Computed values

Within r2SCAN, Au<sub>2</sub>Ni<sub>3</sub>AgIn<sub>2</sub> [C222] is found to have a DOS near E<sub>F</sub> (about ±0.4 eV) of 0.635 states/eV per atom, a Hill shear modulus of 27.41 GPa, a Young's modulus E in the Hill approximation of 77.35 GPa, a Γ-point frequency of the computational cell's topmost phonon branch of 200.8 1/cm, a mixing energy relative to AuAg<sub>2</sub>In and AuNi<sub>2</sub>In in the I-4m2 structure of 49.30 meV atom⁻¹ and a Poisson's ratio (Voigt–Reuss–Hill average) of 0.411.